DFT results

Cl5 O24 W9 (P2, No. 3), without spin polarization | r2SCAN | theoretical density 4.28 g/cm3 | cohesive energy of the solid 5.96 eV per atom | electronic density of states at the Fermi level N(EF) 0.118 per eV per atom